Computed values

Calculations on the neutral point defect Al(P) (site 1 of 4) in triclinic ordered Ga0.75Al0.25P (P-1, no. 2) (32-site supercell) with r2SCAN yield a mean outward relaxation of the nearest neighbours around the defect of 0.157 Å and a max. displacement of host atoms of 0.179 Å.